gas-phase reaction LaCl2(OEt) → LaCl2 + OEt | a collision-limit estimate on ωB97M-V//PBE0-D3(BJ) (remark: not checked against measurements) | upper bound on log10(k∞/s⁻¹) at 200 °C -35.6 | upper bound on log10(k∞/s⁻¹) at 300 °C -26.1 | upper bound on log10(k∞/s⁻¹) at 400 °C -19.4
gas-phase reaction Sb(vinyl)3 → Sb(vinyl)2 + vinyl | a collision-limit estimate on ωB97M-V//PBE0-D3(BJ) (remark: not checked against measurements) | upper bound on log10(k∞/s⁻¹) at 200 °C -10.6 | upper bound on log10(k∞/s⁻¹) at 300 °C -5.4 | upper bound on log10(k∞/s⁻¹) at 400 °C -1.9